First-principles data

When the reaction Rh(CH3C(O)CHC(CH2)O)* → Rh* + CH3C(O)CHC(CH2)O* on Si-terminated MnP-type RhSi(011) (axes b < a < c) is calculated with harmonic transition-state theory on r2SCAN+rVV10//rev-vdW-DF2 (remark: the same calculation in rev-vdW-DF2 missed its lab check on barriers), the log10 of the forward rate constant in s⁻¹ (200 °C) is 0.2, the log10 of the forward rate constant in s⁻¹ (300 °C) is 2.4, the log10 of the forward rate constant in s⁻¹ (400 °C) is 3.9 and the log10 of the backward rate constant in s⁻¹ (300 °C, per site at unit coverages) is 3.1. We ran rev-vdW-DF2 with HSE06 band edges on interstitial Mg in cubic BAs [F-43m] (with the pure elements as reservoirs) (remark: a lower state may be missing; not checked against measurements) and found that its formation energy with Fermi level in mid gap is 4.61 eV and its most stable charge with Fermi level in mid gap is 2 e. When the product complex (PC) of CH3CH2SH(g) + Si(O)(OSiH3)3(g) → CH2CH2SH(g) + Si(OH)(OSiH3)3(g) (doublet; second reactant: a molecular model of a non-bridging oxygen, which is an Si-O radical; surface modeled: silica) is calculated with r2SCAN-D4//ωB97X-D3(BJ) (remark: not checked against measurements), the enthalpy at 298 K relative to the separated reactants is -120.3 kJ/mol. We ran DD-r2SCAN on the vacancy-Ge pair (V_N–Ge_Si) in β-N4Si3 (3-coordinate N site, mean N–Si bond length 1.74 Å, spin-only moments 0 μB (charge +1) and 1 μB (charge 0), charge 0 in a higher-lying local minimum) and found that its mass-weighted displacement ΔQ between the charge states (+1/0) is 2.00 amu^½ Å and its largest displacement of an atom between the charge states (+1/0) is 0.15 Å. When *PF2O → *PF2 + *O over Rh(111) is calculated with optB88-vdW//rev-vdW-DF2 (remark: not checked against measurements), the reaction energy (each species adsorbed separately) is 0.30 eV. When the Al knock-on in Al2O3 (corundum structure, PKA coordinated by 6 O, 190-atom supercell at 0 K, recoil direction [1 -0.81 -0.19 -0.49], 39° from the direction to a bonded neighbor, impact parameter 0.7 Å with the Al atom 3.1 Å ahead, single trajectory, PKA energy 56.3 eV) is calculated with r2SCAN molecular dynamics, the kinetic energy of the struck atom (at 36.41 fs) is 0.65 eV, the kinetic energy of the struck atom (at 55.72 fs) is 0.72 eV, the kinetic energy of the struck atom (at 80.71 fs) is 0.57 eV, the kinetic energy of the struck atom (at 121.38 fs) is 1.33 eV, the kinetic energy of the struck atom (at 182.13 fs) is 0.51 eV and the kinetic energy of the struck atom (at 273.12 fs) is 0.14 eV. We ran B3LYP-D4/C-PCM with 12 explicit outer waters on the aqueous [Cd(C6H4O2)(H2O)3] complex (square pyramidal, singlet, ligand bound by 2 phenolic O; ligand, in any protonation state: catecholate) and found that its mean bond length from Cd to the ligand's phenolic O is 2.240 Å, its mean bond length from Cd to water is 2.306 Å, its number of hydrogen bonds donated to the outer waters is 6 and its number of hydrogen bonds accepted from the outer waters is 6. We ran harmonic transition-state theory on optB88-vdW//rev-vdW-DF2 on dissociation of adsorbed W(C2H5) into W* and C2H5* on W(110) (remark: the same calculation in rev-vdW-DF2 missed its lab check on barriers) and found that its log10 of the forward rate constant in s⁻¹ (200 °C) is 9.4, its log10 of the forward rate constant in s⁻¹ (300 °C) is 10.0, its log10 of the forward rate constant in s⁻¹ (400 °C) is 10.4 and its log10 of the backward rate constant in s⁻¹ (300 °C, per site at unit coverages) is 8.6.